Simulation summary

Task: estimate the r2SCAN result for monoclinic aluminum plutonium oxide (Al4Pu4O11) (space group Pm, #6).
Answer: electron effective mass 8.90 m_e

Task: estimate the r2SCAN+U result for cubic lithium indium chromium chloride (LiIn2CrCl6) (space group Fm-3m, #225).
Answer: electron effective mass 2.40 m_e

Task: estimate the r2SCAN result for SbPO4 (space group Cmcm).
Answer: electron effective mass 0.96 m_e

Q: What does r2SCAN give for tetragonal barium lead fluoride (Ba3PbF8) (space group I4/mmm, #139)?
A: The electron effective mass is 1.40 m_e.

Task: estimate the r2SCAN+U result for ZnSc2VO6 (space group P1).
Answer: electron effective mass 4.20 m_e

Task: estimate the r2SCAN result for orthorhombic lithium silver zinc fluoride (LiAgZn2F8) (space group Cmmm, #65).
Answer: electron effective mass 4.60 m_e

Task: estimate the r2SCAN+rVV10 result for CsNaPtCl6 (space group P312).
Answer: electron effective mass 7.70 m_e

Q: What does r2SCAN+rVV10 give for C20H13N3S (space group P-1)?
A: The electron effective mass is 2.50 m_e.

Task: estimate the r2SCAN+rVV10 result for monoclinic C14H24O2 (space group P21, #4).
Answer: electron effective mass 40.00 m_e

Q: What does r2SCAN+rVV10 give for MgTcCl6 (space group C2/m)?
A: The electron effective mass is 1.80 m_e.

Task: estimate the r2SCAN result for rhombohedral cadmium technetium fluoride (CdTcF6) (space group R-3, #148).
Answer: electron effective mass 4.10 m_e

Q: What does r2SCAN give for Th(SeO3)2 (space group P21/c)?
A: The electron effective mass is 5.40 m_e.

Task: estimate the r2SCAN result for tetragonal ordered Cs0.8K0.2F (space group I4/m, #87).
Answer: electron effective mass 0.45 m_e

Task: estimate the r2SCAN result for orthorhombic francium fluoride (FrF3) (space group P212121, #19).
Answer: electron effective mass 22.00 m_e

Q: What does r2SCAN+U+rVV10 give for monoclinic rubidium lithium iron bromide (RbLiFe2Br8) (space group C2/m, #12)?
A: The electron effective mass is 38.00 m_e.

Task: estimate the r2SCAN+rVV10 result for monoclinic rubidium cobalt platinum sulfide (Rb2CoPt2S4) (space group C2/m, #12).
Answer: electron effective mass 3.30 m_e

Task: estimate the r2SCAN result for CsAlF4·2H2O (space group C2/c).
Answer: electron effective mass 0.51 m_e

Q: What does r2SCAN+rVV10 give for triclinic C3H10BaNO9P3 (space group P-1, #2)?
A: The electron effective mass is 2.80 m_e.

Q: What does r2SCAN give for trigonal rubidium scandium neptunium oxide (Rb3ScNp2O9) (space group P-3m1, #164)?
A: The electron effective mass is 4.80 m_e.

Q: What does r2SCAN give for PmGaTeO6 (space group P-31c)?
A: The electron effective mass is 0.50 m_e.

Q: What does r2SCAN+rVV10 give for triclinic C8H12Cl4N4S2Zn (space group P-1, #2)?
A: The electron effective mass is 2.30 m_e.

Q: What does r2SCAN give for tetragonal potassium lanthanum zirconium oxide (KLaZrO4) (space group P-421m, #113)?
A: The electron effective mass is 0.87 m_e.

Task: estimate the r2SCAN+rVV10 result for triclinic C9H12ClN3O3Zn (space group P-1, #2).
Answer: electron effective mass 3.80 m_e

Q: What does r2SCAN give for orthorhombic Cs2MoC2O4S5 (space group Pna21, #33)?
A: The electron effective mass is 13.00 m_e.

Task: estimate the r2SCAN+U result for rhombohedral magnesium nickel tungsten oxide (Mg2NiWO6) (space group R3, #146).
Answer: electron effective mass 4.30 m_e

Task: estimate the r2SCAN result for orthorhombic Cs2HPO3 (space group Pnma, #62).
Answer: electron effective mass 1.70 m_e

Q: What does r2SCAN+U give for cubic lanthanum vanadium fluoride (LaVF6) (space group Fm-3m, #225)?
A: The electron effective mass is 8.30 m_e.

Q: What does r2SCAN+U give for monoclinic strontium cobalt molybdenum oxide (Sr2CoMoO6) (space group P21/c, #14)?
A: The electron effective mass is 3.00 m_e.

Q: What does r2SCAN give for Sr2LaCu3O6 (space group P4/mmm)?
A: The electron effective mass is 0.95 m_e.

Q: What does r2SCAN give for rhombohedral lithium uranium selenide (Li7USe6) (space group R3, #146)?
A: The electron effective mass is 13.00 m_e.

Task: estimate the r2SCAN+rVV10 result for orthorhombic Y2(CO3)2(C2O4)·2H2O (space group Cmcm, #63).
Answer: electron effective mass 9.90 m_e

Q: What does r2SCAN+rVV10 give for trigonal potassium thallium protactinium chloride (KTlPaCl6) (space group P-31c, #163)?
A: The electron effective mass is 28.00 m_e.